hydroxylated (101) face of α-cristobalite SiO2 with 4.9 OH nm⁻² present as single silanols, band of the Ge-O stretch of OH bonded to Ge (one mode per cell) at the reacting site before the step Ge-O-H* + HfCl4 → Ge-O-HfCl3* + HCl (earlier: GeCl4 binds at O-H and loses Cl as HCl, then H2O replaces the grafted group's Cl with OH, releasing HCl (three times)), cell covering 1.6 square nanometres by r2SCAN+rVV10 (remark: such values missed their lab check in r2SCAN+rVV10) => harmonic wavenumber 732 cm-1, harmonic wavenumber with D in place of H 720 cm-1
amorphous InGaZnO4 with 6.9 OH/nm², band of the O-H stretch of OH bonded to Ga and In (one mode per cell) at the reacting site before the step O-H* + MoO2Cl2 → O-MoO2Cl* + HCl, cell covering 1.2 square nanometres by r2SCAN+rVV10 (remark: such values missed their lab check in r2SCAN+rVV10; one small patch, and a learned potential made the glass) => harmonic wavenumber 3772 cm-1, anharmonic wavenumber (Morse estimate) 3586 cm-1, harmonic wavenumber with D in place of H 2746 cm-1
Mo(110) (clean), band of the C-H stretch of CH3 bonded to three Mo (one mode per cell) at the reacting site after the step OMe* → O* + CH3* (earlier: OMe is adsorbed alone), cell covering 1.1 square nanometres by GGA-PBEsol (remark: such values missed their lab check in r2SCAN+rVV10; the product may have lower forms) => harmonic wavenumber 2960 cm-1
hexagonal lanthanum oxide, (Si_{La} + H_{i}) complex, charge 0, Cs symmetry, local vibrational mode: the 3rd highest of 7, shared by the defect's H and Si by RPBE at r2SCAN's lattice (remark: its lab check passed, but had no case like this) => harmonic wavenumber (70-site cell, one k-point) 846 cm-1